At the ωB97M-V//ωB97X-D3(BJ) level, the ionizing electron–InCl2(NH2) collision producing InCl2 + NH2⁺ + 2e in the gas phase (remark: not checked against measurements) shows a thermochemical threshold E_th(0 K) of 14.05 eV. According to B2GP-PLYP-D3(BJ)//ωB97X-D3(BJ), the gas-phase ion-pair dissociation e⁻ + CClI3 → CClI2⁺ + I⁻ + e⁻ (remark: not checked against measurements) has a thermochemical threshold E_th(0 K) of 6.26 eV. At the r2SCAN-D4//ωB97X-D3(BJ) level, the Ir(OAc)2⁺ + OAc + 2e⁻ channel in electron ionization of gas-phase Ir(OAc)3 (remark: not checked against measurements) shows a thermochemical threshold E_th(0 K) of 10.97 eV. According to r2SCAN-D4//ωB97X-D3(BJ), the gas-phase ion-pair formation e⁻ + GaCl2(OPh) → GaCl2⁻ + OPh⁺ + e⁻ (remark: not checked against measurements) has a thermochemical threshold E_th(0 K) of 8.53 eV. At the B2GP-PLYP-D3(BJ)//ωB97X-D3(BJ) level, the gas-phase dissociative ionization e⁻ + AlH(OSiH3) → AlH⁺ + SiH3O + 2 e⁻ (remark: not checked against measurements) shows a thermochemical threshold E_th(0 K) of 12.54 eV. At the PBE0-D3(BJ)//ωB97X-D3(BJ) level, the gas-phase EI fragmentation CoF(CO)3 + e⁻ → [Co(CO)3]⁺ + F + 2e⁻ (remark: not checked against measurements; a ground state's spin is unsure) shows a thermochemical threshold E_th(0 K) of 11.33 eV. According to r2SCAN-D4//ωB97X-D3(BJ), the reaction GeCl3(NSi2H6)(g) + e⁻ → GeCl3⁻(g) + NSi2H6(g) (remark: not checked against measurements) has a thermochemical threshold E_th(0 K) of -0.23 eV. At the ωB97M-V//ωB97X-D3(BJ) level, the gas-phase ion-pair dissociation e⁻ + ScCl3 → ScCl2⁺ + Cl⁻ + e⁻ (remark: not checked against measurements) shows a thermochemical threshold E_th(0 K) of 8.68 eV. At the CCSD(T)//ωB97X-D3(BJ) level, the gas-phase dissociative ionization e⁻ + RhCp → Rh + Cp⁺ + 2 e⁻ (remark: not checked against measurements; a ground state's spin is unsure; an atom's spin-orbit lowering may be too small) shows a thermochemical threshold E_th(0 K) of 11.70 eV. At the B2GP-PLYP-D3(BJ)//ωB97X-D3(BJ) level, the gas-phase dissociative ionization e⁻ + StBu → (CH3)2CS⁺ + CH3 + 2 e⁻ (parent molecule: tert-butanethiyl radical) (remark: not checked against measurements) shows a thermochemical threshold E_th(0 K) of 9.74 eV. At the B2GP-PLYP-D3(BJ)//ωB97X-D3(BJ) level, the gas-phase dissociative ionization e⁻ + Si(NMe2)3(OH) → Si(NMe2)3⁺ + OH + 2 e⁻ (remark: not checked against measurements) shows a thermochemical threshold E_th(0 K) of 10.48 eV. At the ωB97M-V//ωB97X-D3(BJ) level, the gas-phase ion-pair dissociation e⁻ + CH2FCH2 → C2H4⁺ + F⁻ + e⁻ (parent molecule: 2-fluoroethyl radical) (remark: not checked against measurements) shows a thermochemical threshold E_th(0 K) of 8.92 eV. According to PBE0-D3(BJ)//ωB97X-D3(BJ), the gas-phase dissociative electron attachment e⁻ + CuF(dmap) → Cu(dmap)⁻ + F (dmap: 1-dimethylamino-2-propoxo) (remark: not checked against measurements) has a thermochemical threshold E_th(0 K) of 4.05 eV. At the ωB97M-V//ωB97X-D3(BJ) level, the ionizing electron–S(NH2)2 collision producing H2NS + NH2⁺ + 2e in the gas phase (remark: not checked against measurements) shows a thermochemical threshold E_th(0 K) of 13.66 eV. At the r2SCAN-D4//ωB97X-D3(BJ) level, the gas-phase dissociative ionization e⁻ + AlCl2(OiPr) → AlCl(OiPr) + Cl⁺ + 2 e⁻ (remark: not checked against measurements) shows a thermochemical threshold E_th(0 K) of 17.98 eV. According to B2GP-PLYP-D3(BJ)//ωB97X-D3(BJ), the SiF2⁺ + CF3 + 2e⁻ channel in electron ionization of gas-phase Si(CF3)F2 (remark: not checked against measurements) has a thermochemical threshold E_th(0 K) of 12.04 eV.